α-cristobalite SiO$_2$(101) slab with 4.9 single Si–OH groups per square nanometer of surface, reaction O-P(NMe2)2* + H2O → O-P(NMe2)(OH)* + HNMe2 (co-reactant's ligand exchange; following O-H* + P(NMe2)3 → O-P(NMe2)2* + HNMe2; the grafted P is bonded to one O of the surface), cell area 1.63 nm² | HSE06-D3(BJ)//r2SCAN+rVV10 | calculated band gap of the thin slab before the reaction step (surface states included): 5.51 eV | highest occupied orbital energy E$_{HOMO}$ of the unreacted slab (vacuum level at zero): -6.34 eV | E$_{LUMO}$ − E$_{vac}$ of the slab before reaction: -0.84 eV | calculated band gap of the thin slab at the transition state (surface states included): 4.54 eV | calculated thin-slab E$_g$ including surface states after reaction and desorption of any gaseous byproduct: 5.94 eV | E$_{HOMO}$ (slab, vs. vacuum, after reaction, any gas product removed): -6.87 eV
Si(100)-(2×1), with one H on each dimer atom, etch step (*Si)2(*SiH)CH + H(g) → (*Si)(*SiH)CH2 + *Si• (H• breaking the C-Si back bond, from the C side; C in place of the reacting Si atom), 1.18 nm² cell | HSE06-D3(BJ)//r2SCAN+rVV10 (remark: its k-points omit Γ, so the gap may be too wide) | calculated initial thin-slab band gap including surface states: 2.08 eV | slab valence band maximum (VBM) including surface states, relative to vacuum, before reaction: -5.45 eV | vacuum-aligned LUMO level of the starting slab: -3.37 eV | calculated band gap E$_g$ of the thin slab after reaction (surface states included, any gas-phase product removed): 1.27 eV | highest occupied eigenvalue of the reacted slab, referenced to the vacuum level, with no gas-phase products present: -4.84 eV | E$_{LUMO}$ of the reacted slab (E$_{vac}$ = 0, any gas product removed): -3.57 eV